| Compound | System | Theory | Remark | O 1s binding energy shift in the initial-state approximation, relative to the O mean in the pristine film [eV] | Initial-state contribution to the O 1s binding energy shift, referenced to the same atom with no defect present [eV] |
|---|---|---|---|---|---|
| non-crystalline InGaZnO$_{4}$ | O atom (bonded to 2 In and 1 Ga; 2.58 Å from the defect) at an O vacancy holding one H (charge +1; as H on metal; the missing O was bonded to 3 In and 1 Zn; nearest metals Zn at 1.9 Å, In at 2.0 Å, In at 2.4 Å, In at 2.4 Å and Ga at 3.5 Å) | DFT-r2SCAN | not checked against measurements; a learned potential made the glass; without the cell's charged background, about 0.2 eV higher per unit of positive charge; with the core hole its sign may differ | 0.04 | 0.41 |